Mn3Fe5 (space group R-3m)
functional: PET-OMat-S (machine-learned potential)
remark: not the ground state
heat of formation: 0.07 eV atom⁻¹

ordered Hf₂NiAs₀.₂₅P₀.₇₅ (space group Cm, no. 8)
functional: r²SCAN+rVV10
remark: doubtful: it includes the strain energy of another functional's geometry
heat of formation: -1.01 eV atom⁻¹